Computed values

[r2SCAN with HSE06 band edges] BaZn2(PO4)2 in No. 14, H_{i} defect, optimal growth conditions for forming the defect: ΔE_f(q = +1) with the Fermi energy at the VBM = -1.84 eV, ΔE_f(q = 0) with the Fermi energy at the VBM = 3.07 eV, ΔE_f(q = -1) with the Fermi energy at the VBM = 6.41 eV
[r2SCAN with HSE06 band edges] SrTiN2 in No. 129, H_{i} defect: (+/0) thermodynamic transition level above the valence band edge = 1.95 eV, donor ionization energy (+/0) = 0.01 eV
[r2SCAN with HSE06 band edges] rutile tin(IV) oxide in No. 136, La_{Sn} defect, optimal growth conditions for forming the defect (remark: further charges may be stable): ΔH_f (E_F = E_VBM + E_g/2) = 3.67 eV
[hybrid DFT (HSE06)] BaCaZnP2 in No. 36, O_{P} defect, site 4a: 0 0.45 0.51: (+/0) thermodynamic transition level above the valence band edge = 1.18 eV, donor ionization energy (+/0) = 0.02 eV
[DFT (r2SCAN)] FeSi0.5Ti0.5 in No. 221, random solid solution: energy of mixing = -124.3 meV atom⁻¹, Ω (regular solution model) = -0.994 eV per shared site, theoretical density = 6.87 g/cm3, unit-cell volume increase over the Vegard value = -0.2 %
[hybrid DFT (HSE06)] (100) Sm2(CN2)3 surface in No. 12, terminated by N over C, from the bulk band edges (remark: 4f levels left out): electron affinity = 2.66 eV
[DFT (r2SCAN)] (100) Ni2GeSi surface in No. 11, terminated by a half-occupied layer of Ge over Ni and, on the other side, terminated by a half-occupied layer of Ge over Si: mean specific surface energy = 2.01 J/m^2, mean tensile surface stress averaged over in-plane directions = 2.7 N/m
[r2SCAN+rVV10 with HSE06 band edges] PtS2 in R-3m, interstitial H: (+/0) thermodynamic transition level above the valence band edge = 1.39 eV, donor ionization energy (+/0) = 0.69 eV, acceptor ionization energy (0/−) = 1.61 eV, (0/−) thermodynamic transition level below the conduction band edge = 0.46 eV
[r2SCAN+rVV10 with HSE06 band edges] BaZnSnS4 in No. 43, Sb_{Sn} defect, Wyckoff site 16b, x = 0.11, y = 0.38, z = 0.75, growth conditions minimizing the defect formation energy: ΔH_f (E_F = E_VBM + E_g/2) = 0.84 eV
[DFT (r2SCAN)] (31-1) lithium rubidium molybdate surface in No. 9, terminated by O over O, from the bulk band edges: electron affinity = 2.44 eV
[r2SCAN with HSE06 band edges] strontium dihydroxide in No. 62, Li_{Sr} defect (remark: further charges may be stable): ZPL (e⁻ capture at q = 0) = 4.09 eV, lattice reorganization energy λ (e⁻ capture, initial q = 0) = 1.75 eV, mean energy of the phonons coupled to electron capture by a center of charge 0 = 106 meV, classical nonradiative multiphonon (NMP) barrier for electron capture in charge state 0 = 0.78 eV, peak photon energy emitted if electron capture by the 0 charge state is radiative = 2.34 eV, emission FWHM at 300 K for electron capture in charge state 0 = 1.03 eV
[r2SCAN with HSE06 band edges] Lu4Zr3O12 in No. 1, Va_{O} defect, site 1a: 0.57 0.12 0.46 (remark: further charges may be stable): free-to-bound emission linewidth at 300 K (hole capture in charge state +1) = 0.69 eV
[r2SCAN+rVV10 with HSE06 band edges] Rb2Hg3S4 in No. 72, F_{S} defect, optimal growth conditions for forming the defect: ΔH_f (E_F = E_VBM + E_g/2) = 1.23 eV
[DFT (r2SCAN)] Hf3ZrO8 in P-1, self-trapped electron: trapping energy E_trap = 0.29 eV, level position below the CBM = 1.00 eV, lattice deformation energy = 0.71 eV
[r2SCAN with HSE06 band edges] B-diniobium pentoxide in No. 15, H_{i} defect (remark: further charges may be stable): free-to-bound emission linewidth at 300 K (hole capture in charge state 0) = 0.57 eV
[DFT (r2SCAN)] (001) HfTeO5 surface in No. 15, terminated by a half-occupied layer of Te over O: energy of filled surface states above the top of the valence band = 0.95 eV, directionally averaged tensile surface stress = -0.9 N/m